Calculated properties

zincblende Ge0.5Si0.5 [F-43m], Pd_Si / the study of a defect (r²SCAN, against HSE06's band edges) / defect formation energy at mid-gap under the most favorable growth conditions: 1.99 eV
ZrSnO4 [Cmmm], P_i / the study of a defect (r²SCAN, against HSE06's band edges) / defect formation energy at mid-gap under the most favorable growth conditions: 1.60 eV / energy to form the interstitial from its elemental reservoir at a mid-gap Fermi level: -0.24 eV
NaAgCl4 [P21/c], H_i / the study of a defect (r²SCAN+rVV10, against HSE06's band edges, with one trapped carrier's self-interaction removed) / defect formation energy at mid-gap under the most favorable growth conditions: 0.33 eV
Ag2GeSe2S [Cmc21], interstitial Ni / the study of a defect (r²SCAN+rVV10, against HSE06's band edges) / defect formation energy at mid-gap under the most favorable growth conditions: 1.16 eV / energy to form the interstitial from its elemental reservoir at a mid-gap Fermi level: 0.58 eV
Mg2Cd2TeSe3 [C2], Tl_Cd / the study of a defect (r²SCAN+rVV10, against HSE06's band edges) / defect formation energy at mid-gap under the most favorable growth conditions: 0.64 eV / ΔHf of the defect at EF = E_VBM + Eg/2 on its energetically preferred site, in its most favorable growth limit: 0.64 eV
Zn2TaN3 [Cmc21], Cu_i / the study of a defect (r²SCAN, against HSE06's band edges, with one trapped carrier's self-interaction removed) / defect formation energy at mid-gap under the most favorable growth conditions: 2.67 eV / E_f(Cu_i) at EF = E_VBM + Eg/2 with μ_Cu at its elemental value: 2.28 eV
Ba7Sr5Mo4N16 [P21], As on Mo's site / the study of a defect (r²SCAN, against HSE06's band edges) / defect formation energy at mid-gap under the most favorable growth conditions: 3.03 eV
Cu2ZnGeTeS3 [Cm], Ru_Cu / the study of a defect (r²SCAN, against HSE06's band edges) / defect formation energy at mid-gap under the most favorable growth conditions: 2.67 eV